First-principles data

When monoclinic Bi$_3$RhZrIr$_3$O$_{14}$ (space group C2/m) is calculated with DFT (r2SCAN) (remark: the magnetic order is undecided), the largest atomic moment is 0.07 μB, the magnetisation is 0.02 T, the size of the spin polarisation at Fermi level is 9 % and the lead of parallel spins over the best other order is 1 meV per magnetic atom.